{"formula": "O5 Os1 Tl4", "sg": "I4, #79", "xc": "r²SCAN+rVV10", "electron effective mass [m_e]": 1.30}
{"formula": "C6H14F4N2O2Zr", "sg": "P-1", "xc": "r²SCAN+rVV10", "electron effective mass [m_e]": 13.00}
{"formula": "H2Si2O3", "sg": "R-3", "xc": "r²SCAN+rVV10", "electron effective mass [m_e]": 1.40}
{"formula": "Cl4 F2 K2 V1", "sg": "C2/m, #12", "xc": "r²SCAN+U+rVV10", "electron effective mass [m_e]": 17.00}
{"formula": "C30H22Fe2N4O4", "sg": "P-1, #2", "xc": "r²SCAN+rVV10", "electron effective mass [m_e]": 10.00}
{"formula": "Cs1 Mn1 P1", "sg": "P4/nmm, #129", "xc": "r²SCAN+rVV10", "electron effective mass [m_e]": 0.62}
{"formula": "BaNiReO6", "sg": "C2", "xc": "r²SCAN+U", "electron effective mass [m_e]": 3.50}
{"formula": "Er1 F5 Sr1", "sg": "C2/c, #15", "xc": "DFT (r2SCAN)", "electron effective mass [m_e]": 0.73}
{"formula": "Ge1 Pt1 Te1", "sg": "Pca2_1, #29", "xc": "DFT (r2SCAN)", "electron effective mass [m_e]": 0.50}
{"formula": "Cr2 Ge4 Mg1 O12", "sg": "C2, #5", "xc": "r²SCAN+U", "electron effective mass [m_e]": 1.80}
{"formula": "Cd3 Hg1 Se4", "sg": "P-43m, #215", "xc": "r²SCAN+rVV10", "electron effective mass [m_e]": 0.07}
{"formula": "K2Ni(NO3)4", "sg": "Cc", "xc": "r²SCAN+U", "electron effective mass [m_e]": 11.00}
{"formula": "C10H8BrN", "sg": "P2_1/c, #14", "xc": "r²SCAN+rVV10", "electron effective mass [m_e]": 2.40}
{"formula": "K1 Mn1 S2", "sg": "C2/c, #15", "xc": "DFT (r2SCAN)", "electron effective mass [m_e]": 1.40}
{"formula": "Fe1 P1 Se1", "sg": "P2_1/c, #14", "xc": "DFT (r2SCAN)", "electron effective mass [m_e]": 2.90}
{"formula": "Cs3MnO4", "sg": "Imm2", "xc": "r²SCAN+U", "electron effective mass [m_e]": 9.20}
{"formula": "As4 Cd1 Ga4 Se1", "sg": "R3m, #160", "xc": "DFT (r2SCAN)", "electron effective mass [m_e]": 0.06}
{"formula": "trippkeite CuAs2O4", "xc": "DFT (r2SCAN)", "electron effective mass [m_e]": 6.50}
{"formula": "C22H12MnO8", "sg": "P-1, #2", "xc": "r²SCAN+rVV10", "electron effective mass [m_e]": 2.70}
{"formula": "Cs1 Ga1 H1 O10 P3", "sg": "P2/c, #13", "xc": "DFT (r2SCAN)", "electron effective mass [m_e]": 0.52}
{"formula": "C20H20Br4I2N4", "sg": "P-1", "xc": "r²SCAN+rVV10", "electron effective mass [m_e]": 2.70}
{"formula": "Hf3 O8 Ti1", "sg": "P-1, #2", "xc": "DFT (r2SCAN)", "electron effective mass [m_e]": 15.00}
{"formula": "CsTmCdTe3", "sg": "Cmcm", "xc": "r²SCAN+rVV10", "electron effective mass [m_e]": 0.50}
{"formula": "As2 Ca2 Cs1 K1", "sg": "P4mm, #99", "xc": "r²SCAN+rVV10", "electron effective mass [m_e]": 0.28}